bare Ru(0001) surface, reaction HfCp(NMe2)3 → C11H22HfN3* + H* (by C-H scission; HfCp(NMe2)3 = (cyclopentadienyl)tris(dimethylamido)hafnium) at a full inhibitor layer of C6H6 (bound by C6H6 → C6H6*; 2.5 per nm²), simulation cell cross-section 1.57 nm² by r2SCAN+rVV10 (remark: not checked against measurements; includes a rearrangement of the surface; the inhibitors move aside, over an unknown barrier) -> reaction energy (from the separated reactants to the adsorbed products) 0.11 eV
a-Si3N4 slab terminated by NH2 (4.3 nm⁻²) and NH (4.3 nm⁻²), Mo(CO)6 adsorbed on a full inhibitor layer of trichloro(propyl)silane (bound by Si(nPr)Cl3 + H* → SiC3H7Cl2* + HCl; 2.6 per nm²), simulation cell cross-section 1.16 nm² by transition-state theory on HSE06-D3(BJ)//r2SCAN+rVV10 (remark: not checked against measurements; one patch of a glass that a learned potential made; the slab has a lower form; with estimated vibrations) -> Arrhenius activation energy of molecular desorption (250 °C) 0.55 eV, log10 of the rate constant of molecular desorption in s⁻¹ (150 °C) 9.9, log10 of the rate constant of molecular desorption in s⁻¹ (250 °C) 11.1, log10 of the rate constant of molecular desorption in s⁻¹ (350 °C) 12.0
alpha-quartz silica in #154, nearest-neighbor C_O–Cu_i pair, charge +1, spin 1, about C1 symmetry, nucleus: O with 2 Si at 1.60 to 1.62 Å, 2.84 Å from the atom with the most spin by HSE (remark: the ground state is unsure) -> principal ¹⁷O hyperfine value (smallest in size) -0.64 MHz, principal ¹⁷O hyperfine value (middle in size) -1.35 MHz, principal ¹⁷O hyperfine value (largest in size) -7.65 MHz, core-polarization part of the isotropic ¹⁷O hyperfine coupling 1.92 MHz
aqueous equilibrium [Zn(H2O)6]²⁺ + P2O7⁴⁻ ⇌ [Zn(P2O7)(H2O)4]²⁻ + 2 H2O, ligand, in any protonation state: pyrophosphate by r2SCAN-D4/SMD//B3LYP-D4 with no outer waters (remark: the same calculation in ωB97M-V/SMD missed its lab check; the method's mean absolute error on like measurements is 8.8 log units) -> log10 of the binding constant at 25 °C 28.8
low-density a-InGaZnO4 (ρ = 5.53 g/cm³), O atom (bonded to 1 Ga and 3 Zn; 3.14 Å from the defect) at an O vacancy holding one H (charge +1; as H on metal; the missing O was bonded to 1 In, 1 Ga and 1 Zn; nearest metals Zn at 1.9 Å, In at 2.1 Å, Ga at 2.7 Å, Zn at 3.4 Å and Zn at 3.4 Å) by r²SCAN (remark: such values missed their lab check; a learned potential made the glass; includes a lasting rearrangement of the glass) -> quadrupole coupling C_Q of ¹⁷O -2.87 MHz, field-gradient asymmetry η 0.88
aluminum in #225, suspended 1.58 nm diameter [111]-oriented nanowire, periodic cell of 85 atoms, current parallel to the wire, at 300 K by RPBE on rescaled r2SCAN geometries (remark: not checked against measurements) -> ballistic conductance (Fermi level shifted by -0.2 eV) 21.1 G₀, ballistic conductance (Fermi level shifted by -0.1 eV) 22.6 G₀, ballistic conductance (Fermi level shifted by +0.1 eV) 19.7 G₀, ballistic conductance (Fermi level shifted by +0.2 eV) 19.6 G₀
H-covered Co(0001) (1 ML, fcc sites), reaction aniline → NHPh* + H* (by N-H scission), simulation cell cross-section 0.84 nm² by RPBE//r2SCAN+rVV10 (remark: r2SCAN+rVV10 missed its lab check on barriers) -> activation barrier (from the adsorbed state) 2.11 eV, transition-state energy (relative to the separated reactants) 2.48 eV
gaseous [Hf(OMe)4]2 by PBE0-D3(BJ) -> dipole moment 0.06 D, HOMO energy -7.34 eV, computed HOMO-LUMO gap 7.05 eV, zero-point energy 873.7 kJ/mol, standard entropy at 298 K 877 J/(mol K), harmonic wavenumber of the strongest infrared band 1210 cm-1